Simulation summary

HSE06 run on Be2Zn3Se2Te3 (Cm) finished: theoretical widest gap in the density of states around EF = 1.763 eV, theoretical energy separation between the highest filled and lowest empty states = 1.763 eV
PBEsol run on covellite CuS (P63/mmc), Br substituting for S (4-fold site), 5.56% Br finished: DOS within ~0.4 eV of EF = 0.384 states/eV per atom
PBE run on Al3GaP4 (P-43m, #215) finished: mean clamped-ion dielectric constant = 8.738, n∞ (orientational average) = 2.956, birefringence (ne − no) = 0.000
MACE-MPA-0 (machine-learned potential) run on Ga4Al4N4As3P (R3m, #160) finished: V/N = 16.5 Å³ per atom
r²SCAN run on Ta10NbV (C2/m, #12) finished: theoretical band-gap energy = 0.00 eV
PBE+D3(BJ) run on TiSn3Se8 (P2/m, #10), nanosheet, 2 layers finished: ⟨dNN⟩ = 2.625 Å, thickness between the outermost atoms = 9.302 Å, mean spacing of neighbouring layers = 5.983 Å
LDA run on (100) NiCu4 surface (C2/m, #12), 10.7 Å film finished: surface formation energy = 2.22 J m⁻²
PBE run on D022 NbAl3 (I4/mmm, #139), zirconium atom occupying a niobium lattice site, 1 in 9 finished: DOS within ~0.4 eV of EF = 0.186 states/eV per atom
rVV10 run on SbVS4 (P2/m), sheet, 2 layers (remark: doubtful) finished: DOS within ~0.2 eV of EF = 0.335 states/eV per atom
r²SCAN run on ScBiAl2O6 (R3, #146), neutral vacant scandium site, 40-atom cell, from the pure elements finished: defect formation energy = 11.35 eV
rev-vdW-DF2 run on ScFeCl6 (R3) finished: cell parameter a = 6.181 Å, length of lattice vector c = 17.33 Å, calculated density = 2.724 g/cm3, ⟨dNN⟩ = 2.408 Å, mean spacing of neighbouring layers = 5.777 Å
PBEsol run on Ga4PAsSb2 (Cm, #8) finished: min. optical phonon freq. at Γ (imag. as negative) = 44.45 cm^-1
PBE run on YAlO3 (R32, #155), neutral vacant yttrium site, 40-atom cell, from the pure elements finished: defect formation energy = 10.48 eV
HSE06 run on Sn2AsBr (Pmn21, #31), nanosheet, 1 layer finished: theoretical lowest direct bandgap = 1.385 eV
PBE run on SiGe7 (P-43m), neutral Ge vacancy (next to 4 Ge), 64-atom cell finished: average outward relaxation of the first-neighbor shell around the defect = -0.300 Å, displacement d_max of the most displaced host atom = 0.306 Å
PBE run on W5Mo2 (C2/m), (001) surface, 10.5 Å film finished: surface formation energy = 3.38 J m⁻²